Simulation summary

- trigonal Cs3KMn2Br8 (P-3m1, no. 164): r2SCAN+U+rVV10 shifted to the HSE06 gap onset of direct absorption at 1 per μm 4.98 eV, computed onset above band gap 0.14 eV, onset of direct absorption at 10 per μm 5.91 eV, direct absorption at 589 nm 0.00 per μm, efficiency of an ideal solar cell 0.5 μm thick by direct absorption 0.0 %
- triclinic C16H19CrS2 (P-1, no. 2): r2SCAN+rVV10 shifted to the HSE06 gap onset of direct absorption at 1 per μm 3.26 eV, computed onset above band gap 0.07 eV, onset of direct absorption at 10 per μm 3.74 eV, direct absorption at 589 nm 0.00 per μm, efficiency of an ideal solar cell 0.5 μm thick by direct absorption 2.2 %
- triclinic C14H28Eu2N4O24 (P-1, no. 2): r2SCAN+rVV10 shifted to the HSE06 gap onset of direct absorption at 1 per μm 3.34 eV, computed onset above band gap 0.13 eV, onset of direct absorption at 10 per μm 5.91 eV, direct absorption at 589 nm 0.00 per μm, efficiency of an ideal solar cell 0.5 μm thick by direct absorption 1.7 %
- tetragonal CsRbCd2F6 (P4/mmm, no. 123): r2SCAN shifted to the HSE06 gap onset of direct absorption at 1 per μm 6.90 eV, computed onset above band gap 1.57 eV, onset of direct absorption at 10 per μm 7.41 eV, direct absorption at 589 nm 0.00 per μm, efficiency of an ideal solar cell 0.5 μm thick by direct absorption 0.0 %
- orthorhombic RbLaNb2O7 (Imma, no. 74): r2SCAN shifted to the HSE06 gap onset of direct absorption at 1 per μm 3.82 eV, computed onset above band gap 0.39 eV, onset of direct absorption at 10 per μm 5.17 eV, direct absorption at 589 nm 0.00 per μm, efficiency of an ideal solar cell 0.5 μm thick by direct absorption 0.5 %
- monoclinic Na2Al2Te3S (C2, no. 5): r2SCAN+rVV10 shifted to the HSE06 gap onset of direct absorption at 1 per μm 3.61 eV, computed onset above band gap 0.41 eV, onset of direct absorption at 10 per μm 3.89 eV, direct absorption at 589 nm 0.00 per μm, efficiency of an ideal solar cell 0.5 μm thick by direct absorption 1.3 %
- orthorhombic RbB3H8 (Cmcm, no. 63): r2SCAN shifted to the HSE06 gap onset of direct absorption at 1 per μm 7.42 eV, computed onset above band gap 0.30 eV, onset of direct absorption at 10 per μm 7.57 eV, direct absorption at 589 nm 0.00 per μm, efficiency of an ideal solar cell 0.5 μm thick by direct absorption 0.0 %
- NZP-type CaZr4(PO4)6: r2SCAN shifted to the HSE06 gap onset of direct absorption at 1 per μm 6.31 eV, computed onset above band gap 0.11 eV, onset of direct absorption at 10 per μm 6.64 eV, direct absorption at 589 nm 0.00 per μm, efficiency of an ideal solar cell 0.5 μm thick by direct absorption 0.0 %